Formula	Symmetry	Theory	Remark	Energy of mixing from GeSiN2O and GePbN2O in the Cm structure [meV/atom]
triclinic Ge2PbSiN4O2	P1	HSE06	doubtful: it includes the strain energy of another functional's geometry	-9.108